{"formula": "monoclinic AgZnAlSe3", "sg": "Cm, No. 8", "case": "ordered, space group Cm, 57% unlike pairs", "xc": "HSE06", "E − E(Cm order, 71% unlike pairs) [meV per atom]": 11.84}
{"formula": "BeCuGaSe3", "sg": "Cc", "xc": "r2SCAN", "E − E(Cm order, 71% unlike pairs) [meV per atom]": -0.636}
{"formula": "monoclinic AgCdInSe3", "sg": "Cc, No. 9", "xc": "PBEsol", "E − E(Cm order, 71% unlike pairs) [meV per atom]": -0.307}
{"formula": "monoclinic CuZnGaSe3", "sg": "Cm, No. 8", "case": "ordered, space group Cm, 57% unlike pairs", "xc": "HSE06", "remark": "doubtful: it includes the strain energy of another functional's geometry", "E − E(Cm order, 71% unlike pairs) [meV per atom]": 32.67}
{"formula": "SnPbGe3Si", "sg": "Cm", "case": "Cm order with 57% unlike pairs", "xc": "SevenNet-0 (machine-learned potential)", "E − E(Cm order, 71% unlike pairs) [meV per atom]": 9.200}
{"formula": "monoclinic AgHgInTe3", "sg": "Cm, No. 8", "case": "ordered, space group Cm, 57% unlike pairs", "xc": "PET-OMat-S (machine-learned potential)", "E − E(Cm order, 71% unlike pairs) [meV per atom]": 8.314}
{"formula": "AgCdGaTe3", "sg": "Cc", "xc": "PBEsol", "remark": "doubtful: it relaxed to a cell whose proportions differ from the given one's by over 8%", "E − E(Cm order, 71% unlike pairs) [meV per atom]": -0.763}